Simulation summary

compound & system & method & remark & result \\
\hline
Si3Ge (P-4m2) with B on 0.694% of the Si sites (2.5×10²⁰ cm⁻³) & ordered alloy, periodic array of neutral dopants, site beside 4 Si, at the undoped r2SCAN lattice, site symmetry -42m, no spin-orbit coupling & LAK on r²SCAN geometries & the same calculation in HSE06 missed its lab check; another form is close in energy, and other methods may prefer it & m$_{opt}$,c of the pristine host under rigid-band hole doping to the same carrier concentration 0.330 m₀; optical effective mass in the plane normal to c of the pure host with the Fermi level rigidly shifted to give the same hole density 0.332 m₀ \\
2H-WSe2 (P63/mmc) with As on 1.56% of the Se sites (5.0×10²⁰ cm⁻³) & bulk layered crystal, periodic array of neutral dopants, at the undoped r2SCAN+rVV10 lattice, no spin-orbit coupling & LAK on r²SCAN+rVV10 geometries & the same calculation in HSE06 missed its lab check & m$_{opt}$,c of the pristine host under rigid-band hole doping to the same carrier concentration 1.08 m₀; optical effective mass in the plane normal to c of the pure host with the Fermi level rigidly shifted to give the same hole density 0.754 m₀ \\
2H-WS2 (P63/mmc) with As on 2.08% of the S sites (7.7×10²⁰ cm⁻³) & bulk layered crystal, periodic array of neutral dopants, at the undoped r2SCAN+rVV10 lattice, no spin-orbit coupling & LAK on r²SCAN+rVV10 geometries & the same calculation in HSE06 missed its lab check & m$_{opt}$,c of the pristine host under rigid-band hole doping to the same carrier concentration 0.933 m₀; optical effective mass in the plane normal to c of the pure host with the Fermi level rigidly shifted to give the same hole density 0.716 m₀ \\
phosphorus-doped 4H-SiC (P6_3mc) with [P_C] = 7.6×10²⁰ cm⁻³ (1.56% of that sublattice) & neutral dopants periodically arranged on hexagonal sites (4 Si neighbors, symmetry 3m), undoped lattice constants from r2SCAN, SOC omitted & r2SCAN & the same calculation in HSE06 missed its lab check; another form is close in energy, and other methods may prefer it & optical effective mass along the c axis (undoped host, rigid bands, same electron concentration) 0.556 m₀; optical effective mass perpendicular to the c axis (undoped host, rigid bands, same electron concentration) 0.375 m₀ \\
4H-SiC (P63mc) with a substitutional In concentration of 1.0×10²¹/cm³ (2.08% of Si lattice sites) & neutral dopants periodically arranged on hexagonal sites (4 C neighbors, symmetry 3m), undoped lattice constants from r2SCAN, SOC omitted & r2SCAN & the same calculation in HSE06 missed its lab check; another form is close in energy, and other methods may prefer it & m$_{opt}$,c of the pristine host under rigid-band hole doping to the same carrier concentration 1.02 m₀; optical effective mass in the plane normal to c of the pure host with the Fermi level rigidly shifted to give the same hole density 1.11 m₀ \\
P6_3mc GaN with a substitutional Mg_Ga concentration of 6.1×10²⁰ cm⁻³ (1.39% of Ga sites) & neutral dopants in a periodic supercell, undoped r2SCAN lattice parameters, without SOC & LAK on r²SCAN geometries & the same calculation in HSE06 missed its lab check & m$_{opt}$,c of the pristine host under rigid-band hole doping to the same carrier concentration 1.55 m₀; optical effective mass in the plane normal to c of the pure host with the Fermi level rigidly shifted to give the same hole density 1.46 m₀ \\
ZnO:H (P63mc, [H] = 2.6×10²¹ cm⁻³, 6.25% of O sites) & neutral impurities periodically arranged on sites of 3m symmetry, undoped crystal's r2SCAN cell dimensions, no spin-orbit interaction & LAK on r²SCAN geometries & the same calculation in HSE06 missed its lab check; another form is close in energy, and other methods may prefer it & optical effective mass along the c axis (undoped host, rigid bands, same electron concentration) 0.567 m₀; optical effective mass perpendicular to the c axis (undoped host, rigid bands, same electron concentration) 0.586 m₀ \\